Formula, Symmetry, Case, Functional, Remark, Result
O-decorated bcc Mo(110)/fcc Cu(111) interface (28.4 O atoms per nm²), -, "listed from the bottom up, matched at 11:14 surface cells, strained by up to 1.7%, each crystal's close-packed rows turned from the last one's by 4°", LDA + Landauer transport, the same calculation in r2SCAN missed its lab check on sharp joins of pure metals; an idealized interface; its magnetic state is unsure, resistance-area product 4.42 fΩ m²; mean electron reflectance for upward incidence from the lower Mo 84.4 %; average probability that an electron coming from the upper Cu is reflected 83.0 %; Landauer conductance divided by cross-sectional area 0.1893 ×10¹⁵ S/m²
"biaxially strained H-covered Si(001)-(2×1), ε = −3.0%", -, "reaction H* + H* → H2(g) (recombinative desorption; both atoms leave one Si atom) with both atoms from the first of two neighbouring top atoms that aren't dimerised (SiH-H and SiH-H), 2.22 nm² cell", r²SCAN+rVV10, this method missed its lab check on barriers, "E_act 2.08 eV; barrier for the back reaction of the adsorbed products 0.49 eV; energetic span δE, max(E_j − E_i) with state j after state i, desorption included 2.08 eV"
gas-phase ion-pair formation e⁻ + acac → CH3CCHC(O)CH3⁺ + O⁻ + e⁻, -, parent molecule: the neutral radical of the acetylacetonato ligand, PBE0-D3(BJ)//ωB97X-D3(BJ), not checked against measurements, thermochemical reaction threshold ΔE(0 K) 11.56 eV
rhombohedral LaAlO3, R-3c, "vacancy of La, in its lowest form at each charge", HSE06, "rough, as the host's stress is far from linear; not checked against measurements", "relaxation volume ΔV_rel of the -1 charge state, Fermi energy at the valence band edge 0.1 Å3; relaxation volume of the defect with charge -1, electron chemical potential at the CBM 1.5 Å3"